First-principles data

r²SCAN predicts that PtPr (space group Pnma) (remark: 4f moments left out) has a magnetization M of 0.00 μB/atom.

r²SCAN gives V$_{3}$Ga$_{2}$Sr$_{3}$O$_{12}$ (space group Ia$\bar{3}$d) a magnetization M of 0.15 μB/atom.

r²SCAN gives CeY11Co35GaB24 (space group Amm2) (remark: the magnetic order is undecided) a magnetization M of 0.01 μB/atom.

r²SCAN gives CdNa$_{3}$SbO$_{5}$ (space group P$\bar{1}$) a magnetization M of 0.00 μB/atom.

r²SCAN gives ZrTi3O8 (space group C2/c) a magnetization M of 0.00 μB/atom.

r²SCAN predicts that Pd20In4B3 (space group P-3m1) has a magnetization M of 0.00 μB/atom.

HSE06 gives BeCoRhO4 (space group Pnma) a magnetization M of 0.00 μB/atom.

r²SCAN+U gives Ni$_{8}$La$_{15}$SrO$_{32}$ (space group P1) (remark: the magnetic order is undecided) a magnetization M of 0.05 μB/atom.

r²SCAN+rVV10 gives Ta15Se28 (space group P321) (remark: the magnetic order is undecided) a magnetization M of 0.00 μB/atom.

r²SCAN gives Ba2(SO4)2·H2O (space group P21/m) a magnetization M of 0.00 μB/atom.

r²SCAN gives SnY$_{3}$N (space group P6$_{3}$/mmc) a magnetization M of 0.28 μB/atom.

r²SCAN predicts that AuRh$_{5}$Mg$_{6}$ (space group Cmmm) has a magnetization M of 0.00 μB/atom.

r²SCAN+rVV10 predicts that Ruddlesden–Popper Cs2SnI2Cl2 (space group I4/mmm) has a magnetization M of 0.00 μB/atom.

r²SCAN gives Zr4Tl2AlN2 (space group R3m) a magnetization M of 0.00 μB/atom.

r²SCAN predicts that RuMo$_{5}$V$_{6}$ (space group Immm) has a magnetization M of 0.00 μB/atom.

PBEsol predicts that Ta3VC4 (space group Pm-3m) has a magnetization M of 0.00 μB/atom.

r²SCAN+rVV10 gives InAl3Sb4 (space group Pmn21) a magnetization M of 0.00 μB/atom.

r²SCAN predicts that La$_{4}$TlKO$_{4}$Te$_{3}$ (space group C2/m) has a magnetization M of 0.00 μB/atom.

r²SCAN gives Ga2C4H12Te2IBr (space group P1) a magnetization M of 0.00 μB/atom.

r²SCAN+rVV10 gives RhY$_{3}$C$_{4}$ (space group C2/m) a magnetization M of 0.00 μB/atom.

r²SCAN gives V$_{2}$Ta$_{3}$Si$_{3}$B (space group P6$_{3}$/mcm) a magnetization M of 0.00 μB/atom.

r²SCAN+rVV10 gives CsPS4 (space group C2221) a magnetization M of 0.00 μB/atom.

r²SCAN+D4 gives Cd$_{2}$FeRuP$_{4}$O$_{14}$ (space group P$\bar{1}$) (remark: the magnetic order is undecided) a magnetization M of 0.00 μB/atom.

r²SCAN predicts that HfVP$_{3}$O$_{12}$ (space group R$\bar{3}$) has a magnetization M of 0.00 μB/atom.